Ni in fcc Rh (at the Σ7 (321)[-111] STGB), substitutional at Rh site, 3.7 solute atoms/nm² / DFT (LDA) (remark: the functionals differ on the solute's moment) / nickel solute magnetic moment 0.00 Bohr magnetons